Calculated properties

r2SCAN+rVV10 gives C₈H₁₀ClNO₃ (P1̄) a ratio of bulk modulus to shear modulus of 2.48, a longitudinal wave velocity of 4.43 km/s, a transverse sound velocity of 2.27 km/s, an average sound velocity of 2.54 km/s, a Debye temperature TD of 358 K and a κ_min of 1.1 W/m·K.
r²SCAN predicts that Ni2Rh5Ir2 (P-1) has an average Bader charge of Ni of 0.26 e, an average Bader charge of Rh of -0.02 e and an average Bader charge of Ir of -0.20 e.